Calculated properties

## (001) facet of monoclinic HfO2 hydroxylated to 7.6 bridging OH sites per nm², band of the O-H stretch of hydrogen-bonded OH bonded to two Hf (the lower in wavenumber of 2 such; one mode per cell) at the reacting site after the step O-H* + O-HfCl3* → (O)2HfCl2* + HCl (earlier: HfCl4 binds at O-H and loses Cl as HCl; one surface proton had also moved), slab model with a cell area of 1.1 nm²
PBEsol results
remark: not checked against measurements; the product may have lower forms
integrated IR absorption intensity per cell, polarised along the surface normal: 2.1 km/mol

## CF2 adsorbed on bare α-Al2O3(1-102), coverage 0.82 per nm², intact
r²SCAN+rVV10 results
remark: not checked against measurements; at best metastable, as a reacted form is lower in r2SCAN+rVV10; a bond of the surface opens
adsorption energy, negative when adsorption is favourable: -1.43 eV

## β-Si3N4(0001) surface terminated with 6.0 F and 6.0 NH per nm², ligand transfer F* + SiCl2(CH3)2 → Cl* + SiFCl(CH3)2, which hands Cl to a top Si atom (originally bonded to 3 N and 1 F), in-plane supercell area: 1.50 nm2
ωB97M-V//r²SCAN+rVV10 results
remark: r2SCAN+rVV10 missed its lab check on barriers
barrier height measured from the adsorbed state: 2.17 eV
ETS − E_separated reactants: 1.72 eV
backward barrier from the adsorbed product state: 2.13 eV
largest cumulative energy rise from any state to a later one on the reaction and desorption pathway: 2.17 eV

## α-quartz SiO2 (P3221), Al on Si's site next to interstitial Na, charge +1, spin 1/2, about C1 symmetry, nucleus: Al with 4 O at 1.68 to 1.81 Å, part of the defect, 1.81 Å from the atom with the most spin
HSE06 results
remark: HSE06, which gave the structure, may spread the hole too far
²⁷Al quadrupolar coupling constant: 13.0 MHz
electric field gradient asymmetry parameter: 0.77
Voronoi atomic spin population ρ: -0.013 electrons
PAW-sphere s spin population of the atom: -0.003 electrons
l = 1 component of the spin population in the atom's PAW sphere: -0.007 electrons
d-projected spin magnetization within the atom's PAW sphere: -0.003 electrons

## unpassivated Si(100) p(2×2) surface with buckled dimers, reaction Ti(NMe2)4 → Ti(NMe2)3* + NMe2* (dissociative adsorption), 1.18 nm² simulation cell
r²SCAN+rVV10 results
zero-point correction to E_ads before reaction: 0.02 eV

## bond-breaking step MoOF4* → MoF4* + O* on oxygen-precovered molybdenum (110), 10.7 O nm⁻², periodic surface cell of 1.12 square nanometres
harmonic transition-state theory on optB88-vdW//rev-vdW-DF2 results
remark: the same calculation in rev-vdW-DF2 missed its lab check on clean surfaces' barriers; the layer has a lower arrangement that the search missed; the layer rearranges into a higher form than its reference, and a lower one may exist; may be too fast, as any rise to the separated fragments isn't counted
log10(sr) at 300 °C, with sr the reactive sticking coefficient without blocking by the layer: 0.0

## monoclinic ZrO2 (P21/c), Ge on Zr's site next to Ge on Zr's site, charge +1, spin 1/2, about Ci symmetry, nucleus: Zr with 7 O at 2.02 to 2.72 Å, 2.72 Å from the atom with the most spin, mean of 2 alike
DD-PBE0 on HSE06 geometries results
remark: the isotropic part is numerically unsure by about 3 MHz; the isotropic part lacks core polarization
⁹¹Zr Fermi contact term A_iso: 1.09 MHz

## 4H-SiC (P63mc), Cl on C's site next to a vacancy of Si, on the hexagonal site of Si and the quasi-cubic site of C, net spin 1 μB at charge +2 and 2 μB at charge +1
HSE06 results
remark: the spin is unsure; may be a broken-symmetry spin state; such values missed their lab check
full width at half maximum of the emission band at 0 K for electron capture at charge +2: 0.33 eV
full width at half maximum of the emission band at 0 K for hole capture at charge +1: 0.33 eV